{"formula": "N-terminated ε-TaN(10-11) with Sb in place of one N atom in the top plane", "case": "Sb relaxes off the site", "xc": "RPBE on rescaled rev-vdW-DF2 geometries", "remark": "the same calculation in rev-vdW-DF2 missed its lab check on pure metals; metastable, as the impurity lies lower away from the site", "ΔE_sub, N replaced by Sb, references gaseous SbH3 − 3/2 H2 (for Sb) and gaseous NH3 − 3/2 H2 (for N) [eV]": -0.69, "impurity segregation energy, E(this site) − E(same site type 4.8 Å deep) [eV]": -8.78}
{"formula": "K substituting for Ta in amorphous TaB2", "case": "mean over sites", "xc": "RPBE on r2SCAN geometries", "remark": "not checked against measurements; a learned potential made the glass", "substitutional formation energy referenced to bulk K and bulk Ta [eV]": 5.62}
{"formula": "one Rh-for-Si substitution 3.2 Å deep in Mo3Si(110) with Si termination", "xc": "r2SCAN+rVV10 on rescaled rev-vdW-DF2 geometries", "remark": "the same calculation in rev-vdW-DF2 missed its lab check on pure metals", "Rh_Si defect formation energy with chemical potentials from solid Rh and solid Si [eV]": 1.35}
{"formula": "Sc substituting for one Cu atom in the first layer of the Cu(110) surface", "xc": "RPBE on rescaled rev-vdW-DF2 geometries", "remark": "the same calculation in rev-vdW-DF2 missed its lab check on pure metals", "Sc_Cu defect formation energy with chemical potentials from solid Sc and solid Cu [eV]": -0.50, "impurity segregation energy, E(this site) − E(same site type 3.7 Å deep) [eV]": -0.37}
{"formula": "single Zr-for-Si substitution 1.9 Å under the mixed Co–Si termination of CoSi2(110)", "xc": "rev-vdW-DF2", "remark": "this method missed its lab check on pure metals", "Zr_Si defect formation energy with chemical potentials from solid Zr and solid Si [eV]": 0.26, "impurity segregation energy, E(this site) − E(same site type 3.8 Å deep) [eV]": -0.14}
{"formula": "one substitutional Si in the first layer of Ni(100) in its ferromagnetic state", "xc": "r2SCAN+rVV10 on rescaled rev-vdW-DF2 geometries", "remark": "the same calculation in rev-vdW-DF2 missed its lab check on pure metals", "substitution energy ΔE_sub (Si source: solid Si, Ni sink: bulk ferromagnetic Ni) [eV]": -1.81, "impurity segregation energy, E(this site) − E(same site type 5.2 Å deep) [eV]": -0.25}
{"formula": "Ir in place of one Al atom 4.3 Å below the Al/Rh-terminated RhAl(110) surface", "xc": "BEEF-vdW on rescaled rev-vdW-DF2 geometries", "remark": "the same calculation in rev-vdW-DF2 missed its lab check on pure metals", "Ir_Al defect formation energy with chemical potentials from solid Ir and solid Al [eV]": 3.52}
{"formula": "Rh(100) slab with a single Nb-for-Rh substitution at 1.8 Å depth", "xc": "BEEF-vdW on rescaled rev-vdW-DF2 geometries", "remark": "the same calculation in rev-vdW-DF2 missed its lab check on pure metals", "Nb_Rh defect formation energy with chemical potentials from solid Nb and solid Rh [eV]": -2.16, "impurity segregation energy, E(this site) − E(same site type 3.7 Å deep) [eV]": -0.50}